Compound; Theory; Result
Sb substituting for Si in plane 5 (site 1, 4 Si neighbors) at the a-Co0.50Si0.50/Si interface, sample 2; PET-MAD (a learned potential, unrelaxed); ΔE_seg (bulk reference) 0.0355 eV
O-covered Y(0001) under a strain of -2%; HSE06; "O adsorption energy at 1/4 ML coverage -6.47 eV; adsorption energy E_ads of the O added between 1/4 and 1/2 ML -6.46 eV; differential O chemisorption energy (1/2 → 1 ML) -6.51 eV; ΔWF at 1/4 ML coverage 0.06 eV"
Ga diffusion path Ge–O–Si²⁺ across bridge 13 (∠Si–O–Si = 143°) in +2.4%-strained Si(001)/SiO2 interface model B, with Ge substituting for Si²⁺; PET-MAD (a learned potential); "reaction energy ΔE for the diffusion step 1.10 eV; migration barrier 1.38 eV"
O-covered Ag(111) under a strain of -4.5%; r2SCAN; "O adsorption energy at 1/4 ML coverage -0.178 eV; ΔWF at 1/4 ML coverage 1.25 eV"